Simulation summary

LAK on r2SCAN geometries run on a-InGaZnO₄ at a low density of 5.24 g/cm³, In atom (neighbours O at 2.06, 2.16, 2.18, 2.19, 2.24 and 2.28 Å; nearest metal Zn at 3.01 Å; 4.04 Å from the defect) at an O vacancy (charge +1; the missing O was bonded to 1 Ga and 2 Zn; nearest metals Ga at 1.5 Å, Zn at 1.8 Å, Zn at 2.1 Å, Zn at 3.4 Å and Ga at 3.6 Å) (remark: not checked against measurements; a learned potential made the glass; the isotropic part lacks core polarization; this form is never the stable one in HSE06) finished: ¹¹⁵In hyperfine tensor average (A_xx + A_yy + A_zz)/3 = 70.2 MHz, ¹¹⁵In A-tensor principal value (smallest by absolute value) = 66.4 MHz, ¹¹⁵In hyperfine interaction along the principal axis of second-strongest coupling = 66.9 MHz, principal value of A(¹¹⁵In) with the largest magnitude = 77.1 MHz